## Pt$_2$Al$_3$ (space group #164), freestanding 0.44-nm-diameter nanowire oriented along the [0001] direction, 5 atoms per repeat, as Al3Pt2, 300 K, current along the wire
PBEsol on rescaled r2SCAN geometries results
remark: not checked against measurements
ballistic conductance: 1.02 G₀
ballistic conductance per cross-sectional area: 0.518 ×10¹⁵ S/m²
ratio to the bulk's ballistic conductance per area: 1.57
ratio to the bulk's conductivity (at the same constant relaxation time): 1.77

## Cu$_3$Al (space group #59), freestanding 0.64-nm-diameter nanowire oriented along the [001] direction, with the a axis shorter than b, 12 atoms per repeat, as Al3Cu9, 300 K, current along the wire
PBEsol on rescaled r2SCAN geometries results
remark: not checked against measurements; partly reconstructed from the ideal cut
ballistic conductance: 3.90 G₀
ballistic conductance per cross-sectional area: 0.940 ×10¹⁵ S/m²
ratio to the bulk's ballistic conductance per area: 0.983
ratio to the bulk's conductivity (at the same constant relaxation time): 0.708

## Al$_3$Sc (space group #221), freestanding 2.53-nm-diameter nanowire oriented along the [100] direction, 120 atoms per repeat, as Al90Sc30, 300 K, current along the wire
RPBE on rescaled r2SCAN geometries results
remark: not checked against measurements
ballistic conductance: 23.8 G₀
ballistic conductance per cross-sectional area: 0.360 ×10¹⁵ S/m²
ratio to the bulk's ballistic conductance per area: 0.627
ratio to the bulk's conductivity (at the same constant relaxation time): 0.361

## Ta$_2$Si (space group #140), freestanding 0.48-nm-diameter nanowire oriented along the [110] direction, 10 atoms per repeat, as Ta6Si4, 300 K, current along the wire
r2SCAN meta-GGA results
remark: not checked against measurements; magnetic here, unlike the bulk, perhaps spuriously; another spin state competes
ballistic conductance: 1.57 G₀
ballistic conductance per cross-sectional area: 0.664 ×10¹⁵ S/m²
ratio to the bulk's ballistic conductance per area: 1.62
ratio to the bulk's conductivity (at the same constant relaxation time): 2.75
share of the ballistic conductance in the majority spin channel: 63 %

## TiAl (space group #123), freestanding 0.93-nm-diameter nanowire oriented along the [110] direction, indices of the four-atom cell, 12 atoms per repeat, as Al6Ti6, 300 K, current along the wire
PBEsol on rescaled r2SCAN geometries results
remark: not checked against measurements; a lower magnetic state may have been missed
ballistic conductance (Fermi level shifted by -0.2 eV): 5.40 G₀
ballistic conductance (Fermi level shifted by -0.1 eV): 5.89 G₀
ballistic conductance (Fermi level shifted by +0.1 eV): 4.33 G₀
ballistic conductance (Fermi level shifted by +0.2 eV): 4.70 G₀

## Al3Hf (space group I4/mmm), free-standing 1.28 nm diameter [110] nanowire, D022 structure, 42 atoms per repeat, as Al31Hf11, 300 K, current along the wire
PBEsol on rescaled r2SCAN geometries results
remark: not checked against measurements
ballistic conductance: 6.12 G₀
ballistic conductance per cross-sectional area: 0.369 ×10¹⁵ S/m²
ratio to the bulk's ballistic conductance per area: 0.799
ratio to the bulk's conductivity (at the same constant relaxation time): 0.328

## Al (space group Fm-3m), free-standing 2.41 nm diameter [111] nanowire, 199 atoms per repeat, 300 K, current along the wire
PBEsol on rescaled r2SCAN geometries results
remark: not checked against measurements; the k-mesh may miscount a channel
ballistic conductance (Fermi level shifted by -0.2 eV): 38.5 G₀
ballistic conductance (Fermi level shifted by -0.1 eV): 30.4 G₀
ballistic conductance (Fermi level shifted by +0.1 eV): 39.7 G₀
ballistic conductance (Fermi level shifted by +0.2 eV): 45.6 G₀

## Pd$_2$Si (space group #189), freestanding 0.96-nm-diameter nanowire oriented along the [2$\bar{1}$$\bar{1}$0] direction, 33 atoms per repeat, as Pd22Si11, 300 K, current along the wire
RPBE on rescaled r2SCAN geometries results
remark: not checked against measurements; partly reconstructed from the ideal cut; very sensitive to the Fermi level
ballistic conductance (Fermi level shifted by -0.2 eV): 1.16 G₀
ballistic conductance (Fermi level shifted by -0.1 eV): 2.84 G₀
ballistic conductance (Fermi level shifted by +0.1 eV): 1.54 G₀
ballistic conductance (Fermi level shifted by +0.2 eV): 1.96 G₀

## W$_2$N (space group #141), freestanding 0.59-nm-diameter nanowire oriented along the [001] direction, 18 atoms per repeat, as W12N6, 300 K, current along the wire
PBEsol + non-self-consistent spin-orbit coupling on rescaled r2SCAN geometries results
remark: not checked against measurements; functionals differ widely on its moments
ballistic conductance (Fermi level shifted by -0.2 eV): 1.52 G₀
ballistic conductance (Fermi level shifted by -0.1 eV): 1.42 G₀
ballistic conductance (Fermi level shifted by +0.1 eV): 0.919 G₀
ballistic conductance (Fermi level shifted by +0.2 eV): 0.676 G₀

## PdSi (space group #62), freestanding 0.93-nm-diameter nanowire oriented along the [001] direction, 28 atoms per repeat, as Pd14Si14, 300 K, current along the wire
PBEsol on rescaled r2SCAN geometries results
remark: not checked against measurements; partly reconstructed from the ideal cut
ballistic conductance (Fermi level shifted by -0.2 eV): 1.97 G₀
ballistic conductance (Fermi level shifted by -0.1 eV): 1.97 G₀
ballistic conductance (Fermi level shifted by +0.1 eV): 1.88 G₀
ballistic conductance (Fermi level shifted by +0.2 eV): 2.60 G₀

## OsAl (space group #221), freestanding 0.45-nm-diameter nanowire oriented along the [110] direction, 5 atoms per repeat, as Al3Os2, 300 K, current along the wire
PBEsol on rescaled r2SCAN geometries results
remark: not checked against measurements; partly reconstructed from the ideal cut
ballistic conductance (Fermi level shifted by -0.2 eV): 1.94 G₀
ballistic conductance (Fermi level shifted by -0.1 eV): 2.33 G₀
ballistic conductance (Fermi level shifted by +0.1 eV): 2.51 G₀
ballistic conductance (Fermi level shifted by +0.2 eV): 2.39 G₀

## Re (space group P63/mmc), free-standing 0.65 nm diameter [0001] nanowire, 10 atoms per repeat, 300 K, current along the wire
r2SCAN meta-GGA results
remark: not checked against measurements
ballistic conductance: 6.00 G₀
ballistic conductance per cross-sectional area: 1.41 ×10¹⁵ S/m²
ratio to the bulk's ballistic conductance per area: 0.933
ratio to the bulk's conductivity (at the same constant relaxation time): 0.742

## TaN (space group #225), freestanding 0.42-nm-diameter nanowire oriented along the [111] direction, 10 atoms per repeat, as Ta5N5, 300 K, current along the wire
r2SCAN meta-GGA results
remark: not checked against measurements
ballistic conductance (Fermi level shifted by -0.2 eV): 0.0115 G₀
ballistic conductance (Fermi level shifted by -0.1 eV): 0.0002 G₀
ballistic conductance (Fermi level shifted by +0.1 eV): 0.0002 G₀
ballistic conductance (Fermi level shifted by +0.2 eV): 0.0075 G₀

## Co (space group Fm-3m), free-standing 0.83 nm diameter [111] nanowire, 31 atoms per repeat, 300 K, current along the wire
r2SCAN on rescaled PBEsol geometries results
remark: not checked against measurements; a lower magnetic state may have been missed
ballistic conductance (Fermi level shifted by -0.2 eV): 4.02 G₀
ballistic conductance (Fermi level shifted by -0.1 eV): 3.22 G₀
ballistic conductance (Fermi level shifted by +0.1 eV): 4.96 G₀
ballistic conductance (Fermi level shifted by +0.2 eV): 4.94 G₀

## TaSi$_2$ (space group #180), freestanding 0.83-nm-diameter nanowire oriented along the [2$\bar{1}$$\bar{1}$0] direction, 18 atoms per repeat, as Ta6Si12, 300 K, current along the wire
r2SCAN meta-GGA results
remark: not checked against measurements; partly reconstructed from the ideal cut
ballistic conductance (Fermi level shifted by -0.2 eV): 3.48 G₀
ballistic conductance (Fermi level shifted by -0.1 eV): 4.71 G₀
ballistic conductance (Fermi level shifted by +0.1 eV): 2.23 G₀
ballistic conductance (Fermi level shifted by +0.2 eV): 2.80 G₀

## Al$_3$Ir (space group #194), freestanding 0.63-nm-diameter nanowire oriented along the [0001] direction, 16 atoms per repeat, as Al12Ir4, 300 K, current along the wire
PBEsol + non-self-consistent spin-orbit coupling on rescaled r2SCAN geometries results
remark: not checked against measurements; partly reconstructed from the ideal cut; very sensitive to the Fermi level
ballistic conductance: 1.54 G₀
ballistic conductance per cross-sectional area: 0.378 ×10¹⁵ S/m²
ratio to the bulk's ballistic conductance per area: 1.00
ratio to the bulk's conductivity (at the same constant relaxation time): 0.747